Simulation summary

O interstitial near the SiO2/Si3N4 interface, d = 2.9 Å from interface 1 into a-Si3N4, bonding: 2 Si (q = +1), 2 Si (q = -2)
functional: r²SCAN
remark: one site in one model; shallow levels aren't counted; includes a wider rearrangement of the stack
thermodynamically stable charge state with EF at the valence band maximum of amorphous Si3N4: 0.00 e
charge state of lowest formation energy at the conduction band minimum of amorphous Si3N4: -2 e